At the r2SCAN+rVV10 on rev-vdW-DF2 geometries level, an ordered monolayer of the carboxylic acid C12H24O3 (R-COOH → RCOO* + H*, R = 11-hydroxyundecyl, H* on a surface anion) on bare wurtzite ZnO(10-10) (2.98 molecules per nm², 1 per cell) (remark: this kind of calculation missed its lab check; such changes were mostly too negative) shows a work function shift ΔΦ on coating (vacuum-level step, excluding band bending) of -0.65 eV.